Calculated properties

Within r2SCAN+rVV10, GaCaO2Cl in C2/m (remark: or more) is found to have a m_h* along the heaviest direction of 50 m₀.
Within DFT-r2SCAN, Al2Zn2O5 in R3m (remark: or more) is found to have a m_h* along the heaviest direction of 50 m₀.